| Crystal | Symmetry | System | Functional | Remark | Result |
|---|---|---|---|---|---|
| Ge | - | (N_Ge + Al_Ge) complex, total magnetization (μB): 1 for q = -1, 0 for q = -2 | HSE06 hybrid DFT | one charge is never the lowest (negative U); such energies were too low in their lab check | vertical photoionization energy for electron emission from charge state -2 0.63 eV; vertical transition energy for radiative hole capture, initial charge state -2 0.16 eV |
| cubic Y₂O₃ | Ia3̄ | V_Y, Y sublattice position coordinated by 6 O atoms, mean separation 2.28 Å, total spin magnetization 0 μB (charge state -1), 1 μB (charge state -2), metastable state of the -1 defect | HSE06 hybrid DFT | one charge is never the lowest (negative U); a lower electronic state was found; one charge would lose its carrier to a band; the host also self-traps holes; such energies were too low in their lab check | vertical optical transition energy for hole ionization at q = -1 0.78 eV |